| Crystal | System | Functional | Remark | Defect formation energy at the valence band maximum (q = +2) [eV] | Defect formation energy at the valence band maximum (q = 0) [eV] | Midgap formation energy [eV] |
|---|---|---|---|---|---|---|
| cubic SrTiO3 | point defect Si_Sr, under the most favourable growth conditions for the dopant, Δμ_Si = -0.46 eV and Δμ_Sr = -2.73 eV relative to the elemental phases | r²SCAN with HSE06 band edges | the perfect host is probably unstable at 0 K; not checked against measurements | -3.47 | 2.90 | -0.14 |